Task: estimate the r2SCAN result for CaGaRh2 (space group P63/mmc, no. 194).
Answer: width of the energy range where the principal components of Re ε differ in sign 0.00 eV and average interband ε₂ between 800 and 2500 nm 45

Q: What does r2SCAN give for La2CuMnS5 (space group Cmc21)?
A: The volume scaling exponent of the magnetic moment is 0.54 and the bulk modulus B is 71.9 GPa.

Task: estimate the r2SCAN + spin-orbit coupling result for KPb2Rb3Zn2 (space group Pm, no. 6).
Answer: spin-splitting energy ΔE (VB) 17 meV, spin splitting of the conduction band 41 meV and coefficient α of the linear-in-k spin splitting in the conduction band 0.81 eV Å

Task: estimate the r2SCAN+rVV10 result for Cl6CsInRb2 (space group P21/c, no. 14).
Answer: 5p-projected electron count per In site in the occupied bands 1.4, 3p-projected electron count per Cl site in the occupied bands 5.6 and normalized first moment of the occupied Cl 3p projected density of states about the VBM -0.88 eV

Task: estimate the r2SCAN+rVV10 result for F12Ge5 (space group P21/c, no. 14).
Answer: m*_DOS (electrons) 4.5 m₀, CB effective density of states at room temperature 2.4e+20 per cm³, energy of the next conduction band above the lowest one 0.00 eV, hole eff. mass 4.2 m₀, m_dh* 7.6 m₀ and valence-band effective DOS at room temperature 5.3e+20 per cm³

Task: estimate the r2SCAN result for Ag2La3Pd4 (space group C2/m, no. 12).
Answer: ε_2^inter(0.5 eV) 58, ε_2^inter(0.75 eV) 36, ε_2^inter(1 eV) 29, ε_2^inter(1.25 eV) 23, ε_2^inter(1.5 eV) 19 and ε_2^inter(2 eV) 14

Q: What does r2SCAN give for ordered Mg0.1875Zn0.8125 (space group Amm2, no. 38)?
A: The Zn-3d N(E_F) per eV per Zn atom is 0.008.

Q: What does r2SCAN give for In2OTi6 (space group C2/m, no. 12)?
A: The elastic constant C46 is -21.7 GPa.